Computed values

formula; space group; theory; mean Bader charge (La) [e]; mean Bader charge (Ag) [e]; mean Bader charge (Al) [e]
La2Ag6Al3; P-62m; DFT (r2SCAN); 1.47; -0.89; 0.81